Q: What does r²SCAN+rVV10 give for a surface Hf atom (bonded to 5 O, and to Cl of the adsorbate; 0.6 Å below the adsorbate-free surface's top heavy atom) beside intact adsorbed HfCl4 on clean (001)-oriented monoclinic HfO2 surface (adsorbed at an areal density of 0.95/nm²) (remark: the surface is metastable, as it has a lower form; partly dissociated, with a bond stretched by over 18%; a bond of the surface opens)?
A: The minimum bond distance r_min(Hf–O) is 1.95 Å, the d_max(Hf–O) is 2.47 Å and the Hf–Cl(ads) bond length is 2.57 Å.

Q: What does r2SCAN give for P on the F site (PF) in fluorite CaF2?
A: The net atomic charge of P from Bader analysis, defect charge state +1 is 0.08 e.

Q: What does r2SCAN give for an O atom (bonded to 1 Ga and 2 Zn; 2.93 Å from the defect) at an O vacancy holding one H (charge -1; as H on metal; the missing O was bonded to 2 Ga and 1 Zn; nearest metals Zn at 1.7 Å, Ga at 1.9 Å, Zn at 2.5 Å, Zn at 3.0 Å and Ga at 3.1 Å) in amorphous GaZnO_x (Ga/Zn = 1/1) (remark: not checked against measurements; a learned potential made the glass; metals trap two of the electrons; includes a lasting rearrangement of the glass; without the cell's charged background, about 0.2 eV higher per unit of positive charge; with the core hole its sign may differ)?
A: The initial-state oxygen 1s core-electron binding energy minus its mean value in the film without defects is -0.40 eV and the O 1s binding energy shift in the initial-state approximation, relative to the same atom without the defect is -0.07 eV.

Task: estimate the harmonic transition-state theory on optB88-vdW//rev-vdW-DF2 result for dissociation of adsorbed cyclo[C(C(CH)(CH3))CHCHC(CH3)(O)CHCH] into cyclo[C(C(CH)(CH3))CCHC(CH3)(O)CHCH]* and H* on Ru(10-11) (remark: the same calculation in rev-vdW-DF2 missed its lab check on barriers).
Answer: 200 °C forward rate constant, log10(k/s⁻¹) 9.7, 300 °C forward rate constant, log10(k/s⁻¹) 10.3, 400 °C forward rate constant, log10(k/s⁻¹) 10.7 and log10 of the site-normalized backward rate constant in s⁻¹ at unit coverages, 300 °C 6.4

Q: What does HSE06 give for the vacancy–B complex (VN–BGa) in GaN (spin state with total moment 0 μB for defect charge +3 and 1 μB for defect charge +2) (remark: one charge is never the lowest (negative U); such barriers missed their lab check, and real ones can be far lower)?
A: The Marcus barrier for electron capture in charge state +3 is 0.42 eV, the classical barrier to hole trapping by the defect in charge state +2, from configuration-coordinate curves is 0.00 eV and the non-radiative hole-capture barrier by Marcus theory, starting from charge state +2 is 0.00 eV.

Q: What does r2SCAN give for CoAl (Pm-3m) (isotropic in-plane tensile strain, (111) orientation, out-of-plane lattice spacing optimized) (remark: run without spin, though a magnetic state lies lower at the highest stress)?
A: The mean in-plane Cauchy stress at a biaxial strain of 24% is 36.3 GPa.

Q: What does HSE06 give for an O atom (bonded to 3 Si at 1.77 to 1.78 Å; 2.0 Å from the defect's centre; 5.9 Å into the amorphous SiO2 from the interface) at an O vacancy (charge +2; 5.7 Å into the amorphous SiO2 from the interface) in a stack of a-SiO2/a-InGaZnO4 stack (model 2) (remark: one small model of the interface; atoms move off their sites)?
A: The IAO-derived net atomic charge q(O) in the ground state is -0.85 e.

Q: What does r²SCAN on HSE06 geometries give for the Zn–Zn complex (ZnAl–ZnAl) in sapphire (Al2O3) (charge 0, spin 1, about Ci symmetry, nucleus: O with 3 Al at 1.83 to 1.94 Å and 1 Zn at 1.93 Å, 2.82 Å from the atom with the most spin, mean of 2 alike) (remark: HSE06, which gave the structure, may spread the hole too far; in a test radical the isotropic part was over 25% off the all-electron value)?
A: The ¹⁷O A_iso is -8.48 MHz and the ¹⁷O dipolar hyperfine coupling T (A∥ = a_iso + 2T) is -8.02 MHz.

Q: What does r2SCAN give for interstitial Ar diffusion in W (Im-3m) (highest saddle point along the three-dimensional migration path, Ar with 5 W in its first coordination shell) (remark: rough, from a coarse k-mesh)?
A: The Ω_rel is 20.8 Å3.

Q: What does r²SCAN on HSE06 geometries give for the vacancy–Ta complex (VO–TaZr) in monoclinic ZrO2 (charge 0, spin 1/2, on the O site with 4 Zr at a mean 2.21 Å, about C1 symmetry, nucleus: O with 3 Zr at 2.16 to 2.27 Å and 1 Ta at 2.22 Å, 2.22 Å from the atom with the most spin)?
A: The ¹⁷O quadrupolar coupling constant C_Q is -1.41 MHz and the local spin population from Voronoi analysis is 0.037 electrons.

Task: estimate the LAK with a full core hole on r²SCAN geometries result for an O atom (neighbours Ga at 1.88 Å (which has 4 O), Zn at 1.98 Å (4 O), In at 2.11 Å (5 O)) in melt-quenched amorphous InGaZnO4 (quench rate 270 K/ps) (undefected host, quenched structure no. 7, broadening width 1 eV, energies corrected to reproduce the experimental peak in ZnO) (remark: such values missed their lab check; a learned potential made the glass).
Answer: O K-edge absorption threshold (taken at a cross-section of 0.25 Mb) 531.70 eV, O K-edge XAS centroid (528–548 eV) 538.44 eV, X-ray absorption peak energy E_p (O K edge, 1st of 4 peaks) 532.9 eV, absorption peak position E_peak at the O K edge (peak 2 of 4) 536.3 eV, position of the 3rd of 4 oxygen K-edge X-ray absorption peaks 538.4 eV and location of the 4th of 4 maxima in the O K-edge absorption cross-section 545.2 eV

Q: What does r²SCAN (VASP) give for copper interstitial at an intrinsic-type stacking fault with (111) fault plane in C (Fd-3m) (q = +1, with respect to the lowest-energy site in the bulk) (remark: not checked against measurements)?
A: The site energy at 1.1 Å from the fault center with 6 C neighbors is -1.180 eV, the site energy at 2.6 Å from the fault center with 6 C neighbors is 0.069 eV, the site energy at 2.9 Å from the fault center with 10 C neighbors is 0.043 eV, the site energy at 3.3 Å from the fault center with 10 C neighbors is 0.000 eV, the site energy at 5.0 Å from the fault center with 10 C neighbors is 0.022 eV and the site energy at 9.4 Å from the fault center with 10 C neighbors is 0.019 eV.

Q: What does harmonic transition-state theory on RPBE//rev-vdW-DF2 give for H loss from SiH3CH3* to give SiH2CH3* and H* on the Si-terminated (111) facet of NiSi2 already carrying 15.6 Ni adatoms per nm² (slab cell with a surface area of 1.15 nm²)?
A: The 200 °C forward rate constant, log10(k/s⁻¹) is 11.1, the 300 °C forward rate constant, log10(k/s⁻¹) is 11.3, the 400 °C forward rate constant, log10(k/s⁻¹) is 11.4, the log10 of the site-normalized backward rate constant in s⁻¹ at unit coverages, 300 °C is 13.1 and the log10 γ at 300 °C, γ = reaction probability per gas-surface collision is 0.0.

Task: estimate the r²SCAN on HSE06 geometries result for Ti on the Y site (TiY) in cubic Y2O3 (charge +2, spin 1/2, on the Y site with 6 O at a mean 2.28 Å, about C1 symmetry, nucleus: O with 4 Y at 2.21 to 2.38 Å, 2.75 Å from the atom with the most spin) (remark: the sign means little, as η is near 1).
Answer: ¹⁷O quadrupolar coupling constant C_Q -1.71 MHz

Q: What does HSE06 give for a complex of the vanadium interstitial and a substitutional Au atom in Si (charge +2, spin 1, about C2v symmetry, nucleus: Si with 4 Si at 2.34 to 2.42 Å and 1 V at 2.47 Å, 2.47 Å from the atom with the most spin, mean of 2 alike)?
A: The local spin population from Voronoi analysis is 0.016 electrons, the integrated s spin density inside the atomic PAW sphere is -0.006 electrons, the atomic p spin population ρ_p (PAW sphere) is -0.018 electrons and the integrated d spin density inside the atomic PAW sphere is 0.012 electrons.

Task: estimate the r²SCAN-D4/SMD//B3LYP-D4 with no outer waters result for the aqueous conversion of [Pd(C10H12N2O8)]²⁻ (square planar, singlet, ligand bound by 2 amine N and 2 carboxyl O) to [Pd(C10H12N2O8)(H2O)]²⁻ (square planar, singlet, ligand bound by 2 amine N and 1 carboxyl O) (balanced by liquid water; ligand, in any protonation state: ethylenediaminetetraacetate) (remark: not checked against measurements).
Answer: change in standard Gibbs free energy at 25 °C 15.7 kJ/mol

Task: estimate the HSE06 at r²SCAN's lattice result for the vacancy–N complex (VP–NP) in InP (charge +1, C1 symmetry, local vibrational mode: the highest of 3, mainly a stretch of In-N) (remark: the structure may be metastable in r2SCAN).
Answer: ω_harm (64-site cell, 1 k-point) 502 cm^-1

Q: What does r2SCAN give for BeO (P63mc) (WZ, (10-10)[-12-10] shear loading, other σ_ij = 0)?
A: The strain energy at 1.4% shear strain is 0.7 meV/atom, the strain energy at 3.5% shear strain is 4.3 meV/atom, the strain energy at 7% shear strain is 17.1 meV/atom, the strain energy at 10.5% shear strain is 37.8 meV/atom, the strain energy at 14% shear strain is 65.5 meV/atom and the strain energy at 17.5% shear strain is 98.9 meV/atom.

Task: estimate the result of a mean-field microkinetic model on RPBE//rev-vdW-DF2 (worse than guessing on published processes) for thermal ALD of cobalt films on the Co(0001) substrate by sequential exposures to [Co(acac)2] and CH3CH(CH3)OH (doses: 10 Pa for 2 s then 100 Pa for 10 s, with 5 s purges, acac: acetylacetonate) (remark: this model missed its lab check; the model has no sink for the precursor's carbon, so any that stays limits growth; saturation is unsure, as dense layers rebuild the surface; no growth of Co; that may be false, as this functional puts deposition too far uphill).
Answer: net Co growth per cycle at 100 °C 0.00 atoms/nm², net Co growth per cycle at 200 °C 0.00 atoms/nm², net Co growth per cycle at 300 °C 0.00 atoms/nm² and net Co growth per cycle at 400 °C 0.00 atoms/nm²

Task: estimate the HSE06 ΔSCF result for a Ge atom (bonded to 3 Si at 2.39 to 2.48 Å; 2.0 Å from the defect's centre; 7.8 Å into the Si0.5Ge0.5 from the other interface) at a Si vacancy (charge -2; 7.7 Å into the Si0.5Ge0.5 from the interface) in a stack of commensurately grown Si0.5Ge0.5 on the (001) surface of silicon (remark: atoms' shifts narrowly missed their lab check; one small model of the interface; not converged with the cell's size).
Answer: E_B(Ge 2p) − ⟨E_B⟩(Ge 2p inside defect-free Si0.5Ge0.5) -1.08 eV

Task: estimate the HSE06 result for nitrogen vacancy (V_N) in the vicinity of the HfO2/GaN(0001) interface (depth 0.9 Å in GaN, interface 2 = N-polar (000-1) GaN meeting HfO2, 3 Ga + 1 Hf nearest neighbours) (remark: one site in one model).
Answer: total spin moment in charge state -1 0.00 Bohr magnetons and smallest Ga-Ga interatomic distance across the vacant site (charge state -1) 2.68 Å

Task: estimate the ωB97X-D3(BJ) result for the gas-phase formation of Al(CH3O)3 and HF from Al(CH3O)2F and CH3OH by protonolysis.
Answer: length of the newly formed Al–O bond in the first product 1.68 Å, Mayer bond order between the newly bonded Al and O atoms in the first product 1.18, Al Hirshfeld charge (first product) 0.71 e, d(H–F) of the new bond in the second product 0.93 Å and H–F Mayer bond order in the second product (new bond) 0.97

Q: What does B3LYP-D4/C-PCM with no outer waters give for [Ge(C2H3NO2)(OH)4]²⁻(aq) (octahedral, singlet, ligand bound by 1 O on N and 1 carbonyl O; ligand, in any protonation state: acetohydroxamate)?
A: The bond length from Ge to the ligand's O on N is 1.942 Å, the bond length from Ge to the ligand's carbonyl O is 2.006 Å, the shortest distance from Ge to a coordinated hydroxide oxygen is 1.876 Å and the max. germanium–hydroxide bond length r(Ge–OH) is 1.923 Å.

Task: estimate the rev-vdW-DF2 with HSE06 band edges result for the Au interstitial (Au_i) in Bi3SbTe6 (R-3m) (atomically ordered alloy, each species in equilibrium with its pure elemental phase) (remark: a lower state may be missing; not checked against measurements).
Answer: midgap formation energy 0.82 eV and equilibrium charge state for a mid-gap Fermi level 1 e